[PBEsol] Cr3V in Cmcm: DOS within ~0.2 eV of EF = 0.547 states/eV per atom
[BEEF-vdW] WFr2Br6 in Fm-3m, (111) face, film 6.2 angstroms in thickness: calculated electronic band gap = 0.00 eV
[rev-vdW-DF2] beta-TaNO in P21/c, As_N, 1 in every 16 substituted (remark: doubtful: it includes the strain energy of another functional's geometry): energy of substitution = 6.42 eV
[MACE-MPA-0 (machine-learned potential)] Ti4Cu5Ag7 in P-43m (remark: doubtful: the cell and its end members may not have kept one structure): mixing energy relative to TiCu3 and TiAg3 in the Fm-3m structure = 74.06 meV per atom
[PBEsol] TaRh3 in R-3m: elastic constant C33 = 576.0 GPa, elastic constant C44 = 158.6 GPa, Poisson's ratio (Voigt–Reuss–Hill average) = 0.251, aggregate compressional wave velocity VP = 6.080 km s⁻¹, polycrystalline shear wave velocity = 3.507 km s⁻¹, Debye characteristic temperature from elastic data = 478.5 K
[MACE-MPA-0 (machine-learned potential)] Sr2Ca2Mg in I4/mmm: E_f = -0.01 eV atom⁻¹
[PBEsol] NbRhPt3 in Cmcm, (001) surface, 3.9 Å film: work function = 5.20 eV
[mBEEF] Al2Co2Si in P-3m1, In_Al, 1 in every 12 substituted (remark: doubtful: it includes the strain energy of another functional's geometry): energy of substitution = 1.34 eV
[HISS] InAlS2 in Ima2, (010) surface, 13.5 Å film (remark: doubtful: it includes the strain energy of another functional's geometry): surface energy σ = 0.42 J/m2
[r2SCAN] ordered Mg0.6Zn0.4 in Immm: DOS within ~0.2 eV of EF = 0.290 states/eV per atom
[r2SCAN] V6HfP4 in P-6m2, Hf_V[0] (4-fold site), periodic cell with 33 atoms: mean outward displacement of first-shell atoms from the defect site = 0.106 angstrom, maximum change in position of a host atom = 0.133 angstrom
[HSE06] Yb2InGe2 in P4/mbm, Cd substituting for In, 1 in 6 (remark: doubtful: it includes the strain energy of another functional's geometry): energy of substitution = 0.21 eV